Simulation summary

Task: estimate the a mean-field microkinetic model on rev-vdW-DF2 (worse than guessing on published processes) result for thermal ALD of Ru on Ru(0001) from Ru(CH2CHCHCH2)(CO)3, then HCOOH (doses: 10 Pa for 2 s then 100 Pa for 10 s, with 5 s purges) (remark: this model missed its lab check; the precursor already loosens a ligand as it lands; the model has no sink for the precursor's carbon, so any that stays limits growth; no growth of Ru, with solid C favoured; that may be false, as this functional puts deposition too far uphill).
Answer: net Ru growth per cycle (100 °C) 0.00 atoms/nm², net Ru growth per cycle (200 °C) 0.00 atoms/nm² and net Ru growth per cycle (300 °C) 0.11 atoms/nm²